Computed values

Crystal; Symmetry; Functional; Atomic volume [Å³/atom]
tetragonal Hf4RuRh; P4/mmm, no. 123; GGA-PBEsol; 18.1